| Compound | Symmetry | Method | Result |
|---|---|---|---|
| Ga2Al5As5Bi2 | R3m | DFT (PBEsol) | bulk modulus B_0 60 GPa |
| AlCuRu | No. 129 | DFT (r2SCAN) | lattice parameter a 2.945 Å; unit-cell parameter c 8.851 Å; mass density 8.287 g cm⁻³; avg. NN distance r_NN 2.518 Å |